Calculated properties

Cu₃AsS₄ in I4̄2m, point defect Ni_{As}, 1/5 substitution; r2SCAN+rVV10; substitution energy E_sub -0.28 eV
BaBi2O6 in P-31m, P substituting for O, 1 in 18; DFT-PBEsol; substitution energy E_sub 1.68 eV
CdHg2Zn2Te5 in P1, Li substituting for Zn (site 2 of 2), 1 in 6; BLYP (remark: doubtful: it includes the strain energy of another functional's geometry); substitution energy E_sub -0.54 eV
Mg₃BN₃ in P4/mmm, point defect Sc_{Mg} (4-fold site), 1/24 substitution; DFT-r2SCAN; substitution energy E_sub -1.51 eV
Au2Ag in I4/mmm, Pt substituting for Ag, 1 in 9; DFT-HSE06 (remark: doubtful); substitution energy E_sub -0.10 eV
RuAl2 in I4/mmm, Pt substituting for Al, 1 in 18; DFT-HSE06 (remark: doubtful: it includes the strain energy of another functional's geometry); substitution energy E_sub 0.66 eV
NbS in P3̄m1, point defect Bi_{Nb}, 1/18 substitution; DFT-PBEsol; substitution energy E_sub 4.51 eV
PtPd5Ag4 in P4/mmm, Au substituting for Pd (site 1 of 3), 1 in 20; PET-OMat-S (machine-learned potential); substitution energy E_sub -0.22 eV
BaCaAs₂ in P6̄m2, point defect Ge_{As}, 1/16 substitution; DFT-r2SCAN; substitution energy E_sub 1.72 eV
rocksalt ScS, point defect Mg_{Sc}, 1/16 substitution; PET-OMat-S (machine-learned potential); substitution energy E_sub 1.05 eV
Ti2NbSn in Fm-3m, Al substituting for Sn, 1 in 8; DFT-PBEsol; substitution energy E_sub 0.28 eV
Mo₂GaC MAX phase, point defect Se_{C}, 1/8 substitution; DFT-PBEsol; substitution energy E_sub 2.79 eV
Pb₃O₄ in Pbam, point defect Lu_{Pb} (site 2 of 2), 1/12 substitution; AM05; substitution energy E_sub -4.20 eV
Zr₂VPdN in P4/mmm, point defect C_{N}, 1/6 substitution; DFT-r2SCAN (remark: doubtful: the cells may be in different spin or electronic states, so their differences needn't come from the stated change); substitution energy E_sub 1.07 eV
Sr₂Bi₂O₂Se₃ in C2/m, point defect As_{Se} (10-fold site), 1/9 substitution; LAK (remark: doubtful: it includes the strain energy of another functional's geometry); substitution energy E_sub 2.22 eV
Mg₂La₃Au₃Sn in Amm2, point defect Zn_{Mg}, 1/8 substitution; DFT-PBEsol; substitution energy E_sub 0.21 eV
V₄Ru₃Co in P4/mmm, point defect Mo_{Ru} (8-fold site), 1/12 substitution; vdW-DF2 (remark: doubtful: it includes the strain energy of another functional's geometry); substitution energy E_sub -0.19 eV
delafossite ScCuO₂ in R3̄m, point defect Ca_{Sc}, 1/7 substitution; DFT-PBEsol; substitution energy E_sub 2.64 eV
YPd₆Cu₆ in C2/m, point defect Au_{Pd} (site 3 of 3), 1/12 substitution; PET-OMat-S (machine-learned potential); substitution energy E_sub 0.04 eV
MgCoCrS₄ in Imma, point defect P_{S} (next to 2 Co, 1 Cr and 1 Mg), 1/16 substitution; r2SCAN+rVV10; substitution energy E_sub 2.02 eV
Mn3Rh2Se8 in C2/m, Co substituting for Rh, 1 in 4; MACE-MPA-0 (machine-learned potential) (remark: not the ground state); substitution energy E_sub 0.41 eV
CaNi₅Al₇ in C2, point defect Si_{Al} (next to 6 Al and 4 Ni), 1/14 substitution; optPBE-vdW (remark: doubtful: it includes the strain energy of another functional's geometry); substitution energy E_sub 0.13 eV
TaZn₃ in P4/mmm, point defect Cu_{Zn} (next to 4 Ta and 8 Zn), 1/24 substitution; r2SCAN+SOC (remark: doubtful: it includes the strain energy of another functional's geometry); substitution energy E_sub -0.21 eV
SrPt₂CuSi₂ in P3̄m1, point defect Pb_{Si}, 1/8 substitution; DFT-HSE06; substitution energy E_sub 1.23 eV
MnAl6 in Cmcm, As substituting for Mn, 1 in 4; optPBE-vdW; substitution energy E_sub 2.54 eV
Mg₂C₃ in C2/m, point defect Au_{Mg}, 1/16 substitution; BEEF-vdW; substitution energy E_sub 3.21 eV
Nb₃WMo₄ in P4/mmm, vanadium at the W position, 1/4 substitution; TM (remark: doubtful: it includes the strain energy of another functional's geometry); substitution energy E_sub -0.01 eV
A15 Mo₃Ir, point defect Ga_{Ir}, 1/8 substitution; DFT-HSE06 (remark: doubtful: it includes the strain energy of another functional's geometry); substitution energy E_sub -0.48 eV
Hf₄PdGa in P4/mcc, point defect Cd_{Pd}, 1/4 substitution; DFT-r2SCAN; substitution energy E_sub 1.98 eV
SrB2F8 in No. 12, substitutional Zn impurity at the B site, 1-in-8 replacement; DFT (LDA) (remark: doubtful: it includes the strain energy of another functional's geometry); substitution energy E_sub 6.68 eV
Ti₂FePt in P4/mmm, point defect Ta_{Ti}, 1/16 substitution; SCAN+rVV10 (remark: doubtful: it includes the strain energy of another functional's geometry); substitution energy E_sub 0.75 eV
Cd₂Zn₆S₅Te₃ in P3m1, point defect In_{Zn} (site 5 of 6), 1/18 substitution; DFT (LDA) (remark: doubtful: it includes the strain energy of another functional's geometry); substitution energy E_sub 1.55 eV